1. Pt2Si (I4/mmm), Cl on Pt's site: PBEsol + defect scattering theory (remark: not checked against measurements) residual resistivity in the dilute limit (averaged over directions) 27.1 μΩ cm per at.%
2. a-ZrO₂/a-SiO₂ stack, mean line of the regular O atoms inside the amorphous SiO2 in a stack: r²SCAN ΔSCF on HSE06 geometries (remark: one small model of the interface; includes this model's interface dipole) core-level O 1s binding energy (from the valence band maximum of amorphous ZrO2, calibrated to one measured line) 530.02 eV
3. gaseous SeHBr⁺, doublet, cation of: bromohydridoselenium: ωB97X-D3(BJ) zero-point energy 0.224 eV
4. amorphous In-Ga-Zn oxide (In:Ga:Zn = 3:2:1), O atom (bonded to 2 In and 1 Ga; 3.38 Å from the defect) at an O vacancy (charge 0; the missing O was bonded to 2 In and 1 Ga; nearest metals In at 1.7 Å, In at 1.8 Å, Ga at 2.4 Å, In at 3.0 Å and Ga at 3.4 Å): r2SCAN meta-GGA (remark: not checked against measurements; a learned potential made the glass; with the core hole its sign may differ) initial-state O 1s binding-energy shift (relative to its element's mean in the defect-free film) 0.12 eV, initial-state O 1s binding-energy shift (relative to the same atom without the defect) 0.01 eV
5. nitrogen-on-oxygen substitutional defect in InGaZnO₄ (amorphous, low density, 4.75 g/cm³), O site with Ga–O = 1.83 Å and In–O = 2.10, 2.21 Å before defect formation, EF = E_CBM, chemical potentials from ½N₂ and ½O₂: DD-PBE0 (remark: a learned potential made the glass; not checked against measurements, and a related check on crystals missed; one site in one model) formation energy (charge +1) 7.11 eV, formation energy (charge -1) 3.51 eV
6. P42/nmc tetragonal ZrO₂ containing 6.25% silicon and 6.25% tin on the metal sites, zero stress, one Zr₂₈Si₂Sn₂O₆₄ special quasirandom structure (SQS): DFT (PBEsol) (remark: not checked against measurements; the tetragonal cell is distorted, and is tetragonal only on average) shortest edge of the pseudocubic cell 5.045 Å, middle edge of the pseudocubic cell 5.057 Å, longest edge of the pseudocubic cell 5.235 Å
7. Rh(CH₂CHCH₂)* + H* → Rh* + CH₃CHCH₂* on RhAl(110) (mixed Al/Rh termination): rev-vdW-DF2 (remark: this method missed its lab check; the saddle is only one stage's, and another may be higher; DFT didn't follow the whole path) activation barrier from the separately adsorbed reactants 0.71 eV
8. a shorted capacitor of wurtzite GaN (0001) between CoAl(110) electrodes, 8 cation planes thick, CsCl-type CoAl strained to fit the film, abrupt single-domain model: RPBE on r²SCAN+rVV10 geometries (remark: not checked against measurements; sensitive to spin) out-of-plane electric field in the film (negative if it opposes the polarization) 4.3 MV/cm
9. Si₀.₅Ge₀.₅(100) (2×1) reconstruction with one H on each atom of the dimers, etch step (*Ge)(*GeH)(*Si)SiF + HF(g) → (*Ge)(*Si)SiF2 + *GeH2 (HF breaking the Si-Ge dimer bond), site with one Si atom initially bonded to one F (1.61 Å), one Si (2.36 Å) and two Ge (2.39, 2.45 Å), 1.22 nm² surface cell: transition-state theory on RPBE//r²SCAN+rVV10 (remark: r2SCAN+rVV10 missed its lab check on barriers; one random arrangement of the alloy) log10 of the rate of crossing the barrier in s⁻¹ (from the gas at 1 Torr, per free site, 25 °C) -18.5, log10 of the rate of crossing the barrier in s⁻¹ (from the gas at 1 Torr, per free site, 250 °C) -9.2, log10 of the rate of crossing the barrier in s⁻¹ (from the gas at 1 Torr, per free site, 600 °C) -4.1
10. cyclo[C(CH₂CH₃)CH₂CH₂CH₂CH₂CH₂]* → cyclo[C(CH₂CH₃)CH₂CH₂CH₂CH₂CH]* + H* on Mo(321): optB88-vdW//rev-vdW-DF2 (remark: not checked against measurements) reaction energy (each species adsorbed separately) -0.72 eV
11. the aqueous cleavage of the Ga-As bond of Ga(OH)2(H2O)-AsH2 (a cluster model of GaAs) by acid hydrolysis with H3O⁺, 4 further explicit waters, etchant at 1 mol/L, hydrolysis: ωB97M-V/SMD//B3LYP-D4 (remark: this method missed its lab check; the metal has fewer neighbors than in many solids, so may react far more easily than its film; the metal may hold too few waters; ωB97M-V's barriers on metals are below measured ones) Gibbs energy barrier at 25 °C (largest rise from the reactants or any minimum reached first) 78.2 kJ/mol, log10 of the Eyring rate per bond in s⁻¹ (25 °C, 1 mol/L of etchant) -0.9
12. isolated Ti adatom on an unsupported 1T-ZrSe₂ monolayer: dielectric-dependent range-separated hybrid r²SCAN (remark: such values missed their lab check) transition level above valence band (+2/+1) 0.72 eV, transition level below conduction band (+2/+1) 1.10 eV, transition level relative to the vacuum level (+2/+1) -5.78 eV, transition level above valence band (+1/0) 1.22 eV, transition level below conduction band (+1/0) 0.60 eV, transition level relative to the vacuum level (+1/0) -5.28 eV
13. the reactant complex of the gas-phase protolysis TiCl4 + HCOOH → Ti(HCOO)Cl3 + HCl, singlet: ωB97X-D3(BJ) H-Cl distance (bond that the reaction forms) 2.11 Å, H-Cl Mayer bond order (bond that the reaction forms) 0.14
14. gaseous NEt, name: ethylnitrene: binary-encounter-Bethe (BEB) theory on Hartree-Fock orbitals with an ωB97M-V threshold (remark: not checked against measurements) electron-impact ionization rate coefficient (Maxwellian electrons, kT = 2 eV) 9.6e-17 m³/s, electron-impact ionization rate coefficient (Maxwellian electrons, kT = 3 eV) 9.2e-16 m³/s, electron-impact ionization rate coefficient (Maxwellian electrons, kT = 5 eV) 7e-15 m³/s, electron-impact ionization rate coefficient (Maxwellian electrons, kT = 10 eV) 4.2e-14 m³/s
15. zinc blende aluminum arsenide (F4̄3m, #216), Co incorporated on the Al sublattice (Co_Al), defect density 1e20 cm-3, -1 charge state, 3 unpaired spins, electron-phonon scattering not included: PBEsol (partly with r²SCAN force constants) + T-matrix and Boltzmann transport (remark: the same calculation in r2SCAN missed its lab check on dopants that give free carriers; the defect's scattering is probably a little low; leaves out scattering by the defect's spin or reorientation) lattice thermal conductivity at 200 K 76.4 W/(m K), lattice thermal conductivity at 400 K 38.0 W/(m K), lattice thermal conductivity at 600 K 24.3 W/(m K)
16. reaction Ir(MeCp)(chd)* + O* → Ir(cyclo[C(CH2)CHCHCHCH])(chd)* + OH* on Ir(111) precovered with 5.0 O per nm², 1.61 nm² cell, chd: 1,3-cyclohexadiene: harmonic transition-state theory on r²SCAN+rVV10//rev-vdW-DF2 (remark: the same calculation in rev-vdW-DF2 missed its lab check on clean surfaces' barriers; may be too fast, as any rise to the separated fragments isn't counted) log10 of the forward rate constant in s⁻¹ (200 °C, per site at unit coverages) 0.4, log10 of the forward rate constant in s⁻¹ (300 °C, per site at unit coverages) 2.4, log10 of the forward rate constant in s⁻¹ (400 °C, per site at unit coverages) 3.9
17. amorphous indium zinc oxide with an atomic In:Zn ratio of 1:3, O atom (bonded to 1 In and 3 Zn; to 1 In and 4 Zn without the defect; 2.85 Å from the defect) at an O vacancy holding one H (charge -1; as H on metal; the missing O was bonded to 1 In and 3 Zn; nearest metals Zn at 1.9 Å, Zn at 2.0 Å, Zn at 2.1 Å, In at 2.1 Å and Zn at 3.0 Å): r2SCAN meta-GGA (remark: not checked against measurements; a learned potential made the glass; it may ionize in a larger cell; metals trap two of the electrons, and in HSE06 such forms are almost never as stable as charge +1; without the cell's charged background, about 0.2 eV higher per unit of positive charge; with the core hole its sign may differ) initial-state O 1s binding-energy shift (relative to its element's mean in the defect-free film) 0.19 eV, initial-state O 1s binding-energy shift (relative to the same atom without the defect) 0.26 eV
18. Mo(OH)* dissociation to Mo* + OH* over Si-terminated Mo₃Si(110): optB88-vdW//rev-vdW-DF2 (remark: this method puts whole depositions too far uphill) reaction energy (each species adsorbed separately) 0.54 eV
19. a-SiO₂ (4.1 OH/nm²), reaction O-H* + Hf(NMe2)4 → O-Hf(NMe2)3* + HNMe2 (Hf(NMe2)4 = tetrakis(dimethylamido)hafnium) at a full inhibitor layer of trimethoxy(phenyl)silane (bound by SiPh(OMe)3 + H* → SiC8H11O2* + CH4O; 2.1 per nm²), 1.45 nm² periodic slab model: ωB97M-V//r²SCAN+rVV10 (remark: not checked against measurements; one patch of a glass that a learned potential made; the slab has a lower form; the top may be a constrained point on the way into the layer) transition-state energy (relative to the separated reactants) -0.47 eV, activation barrier (from the adsorbed state) 0.47 eV
20. clean W(110) surface, C atom (in C6H17N3Si; bonded to 3 H and N; C-N 1.47 Å; one of 4 alike) of reacted SiH(NMe2)3 (split into C6H18N3Si (on W) and H (on W)), areal coverage of 0.88 per square nanometer: r²SCAN on r²SCAN+rVV10 geometries (remark: other products may be lower) Bader charge of C (ground state) 0.30 e, Bader charge of C (with the core hole, counting its charge) -0.80 e, adsorbate's gain of Bader electrons with the core hole (which overstates the charge transfer) 0.56, range of the initial-state C 1s shifts over the like atoms (highest less lowest) 0.18 eV
21. amorphous Al2O3 with 7.2 OH per nm², reaction [C5H7O2]* + Mo(CO)6 → [C5H7O2]Mo(CO)5* + CO at a full inhibitor layer of acetylacetone (enol) (bound by Hacac + OH* → C5H7O2* + H2O; 3.6 per nm²), 1.11 nm² cell, gas at 10 Pa: transition-state theory on rev-vdW-DF2//r²SCAN+rVV10 (remark: not checked against measurements; one patch of a glass that a learned potential made; the slab has a lower form; with estimated vibrations) Arrhenius activation energy of the reaction from the adsorbed state (250 °C) 1.21 eV, log10 of the rate constant of the reaction from the adsorbed state in s⁻¹ (250 °C) 1.2, log10 of the reverse rate constant in s⁻¹ (250 °C) 9.5, log10 of the reaction probability per collision (250 °C) -12.8
22. free pair of neutral carbon and bismuth atoms, lowest state found, referenced to the free atoms: scalar-relativistic Hartree-Fock (remark: not checked against measurements; lacks spin-orbit coupling, which matters here) interaction energy (0.8 Å apart) 173.5 eV, interaction energy (0.9 Å apart) 110.5 eV, interaction energy (1 Å apart) 71.52 eV, interaction energy (1.1 Å apart) 46.44 eV, interaction energy (1.2 Å apart) 29.80 eV, interaction energy (1.3 Å apart) 18.64 eV
23. free pair of neutral tellurium and rhenium atoms, lowest state found, impact parameter b = 0, vs. Ecm: scalar-relativistic r²SCAN (remark: not checked against measurements) distance of closest approach (at 1000 eV) 0.752 Å, distance of closest approach (at 3000 eV) 0.554 Å
24. gas-phase dissociation TaF5(AsH3)⁺ (in loosely held pieces) → TaF5 + AsH3⁺: ωB97M-V//ωB97X-D3(BJ) (remark: not checked against measurements) dissociation energy at 0 K 0.52 eV